NaGaSi2O6 in C2/c; HSE06; calculated minimum vertical gap between the valence and conduction bands 6.55 eV; calculated band gap including spin-orbit coupling 6.45 eV
NaMoCl6 in P42/m, No. 84; r2SCAN+U+rVV10; calculated minimum vertical gap between the valence and conduction bands 1.14 eV